DFT results

1. orthorhombic Al2CoFe (space group Pmma), Ga on the Al site (Ga_Al) (next to 2 Co and 6 Fe), 1 in 16: vdW-DF2 (remark: doubtful: it includes the strain energy of another functional's geometry) substitution energy 0.93 eV
2. rhombohedral sodium hexachloropalladate (Na2PdCl6) (space group R-3), atomically thin sheet, 2 layers: rVV10 electron affinity 6.31 eV
3. tetragonal ZrYN2 (space group P4/mmm), neutral antisite Zr on the Y sublattice (Zr_Y), 32-atom cell: TPSS density of states within about 0.4 eV of the Fermi level 0.253 states/eV per atom
4. Hf3Ti2W3C4 (space group P3m1), neutral Ti-on-Hf antisite (site 3 of 3), 48-atom cell, from the pure elements: DFT-HSE06 (remark: doubtful: it includes the strain energy of another functional's geometry) formation energy -0.38 eV
5. tetragonal RuZr2Ge2 (space group P4/mbm): DFT-r2SCAN lattice constant a 6.474 Å, lattice constant c 4.168 Å
6. tetragonal Ir5Ru4 (space group I4/mmm): DFT-PBEsol density of states within about 0.2 eV of the Fermi level 0.880 states/eV per atom, shear modulus (Hill average) 247.3 GPa, Young's modulus (Hill average) 607.1 GPa, elastic constant C11 728.0 GPa, elastic constant C12 140.2 GPa, elastic constant C13 245.4 GPa
7. orthorhombic GeSi3 (space group Pmm2), neutral missing Si atom (v_Si) (next to 2 Ge and 2 Si), 32-atom cell: optB86b-vdW (remark: doubtful: the moment doesn't fit the electron count, so bands are partly filled on this k-mesh) net spin moment of the cell 0.523 μB, largest spin moment on one atom 0.117 μB
8. tetragonal Ni2ZrGe3 (space group I4/mmm), As on the Ge site (As_Ge) (5-fold site), 1 in 12: DFT-PBEsol density of states within about 0.4 eV of the Fermi level 0.390 states/eV per atom
9. trigonal Bi2SrBaLi2 (space group P-3m1): DFT-PBEsol lowest optical phonon at the zone centre (negative if imaginary) 51.80 cm⁻¹
10. rhombohedral Cu2AgNi (space group R3m), (11-20)-oriented surface, 5.3 Å film: HISS magnetic moment 0.24 μB per atom
11. tetragonal SnBe2SiSb4 (space group I-4): DFT (LDA) (remark: doubtful: it includes the strain energy of another functional's geometry) formation energy 0.07 eV per atom
12. ZrMoN2 (space group P-6m2), S substituting for N (next to 3 Mo and 2 Zr), 1 in 16: PET-MAD-S 1.6 (machine-learned potential) substitution energy 0.34 eV
13. orthorhombic Bi4Ni2Rb3Cs (space group Amm2): DFT-r2SCAN energy of mixing from Cs2NiBi2 and Rb2NiBi2 in the Cmcm structure -4.990 meV/atom
14. tetragonal RhRuHf2 (space group P4/mmm), (110)-oriented surface, 6.8 Å film: vdW-DF3-opt2 density of states within about 0.2 eV of the Fermi level 0.589 states/eV per atom
15. orthorhombic AgTl3Rb2O2S (space group Pmm2): DFT-PBEsol (remark: doubtful: the cell and its end members may not have kept one structure) energy of mixing from Rb5AgO2S and Tl5AgO2S in the P4/mmm structure 2.568 meV/atom
16. orthorhombic Ti5C2N3 (space group Immm): DFT-PBEsol calculated band gap 0.00 eV